We ran DFT-HSE06 on Na2BaSrB2O6 [Cm] and found that its calculated direct gap E_g,dir is 5.415 eV.